compound & functional & remark & distance to the nearest Ti atom (at its lowest site) [Å] & height above the clean surface's outermost atom (at its lowest site) [Å] & magnitude of its Hirshfeld spin moment (at its lowest site) [μB] \\
\hline
single Ni atom adsorbed on Ti(0001) at a biaxial strain of −3% & GGA-PBEsol & probably depends on the cell's size; the program warned about an electronic state; the clean slab's structure differs between functionals & 2.35 & 1.24 & 0.01 \\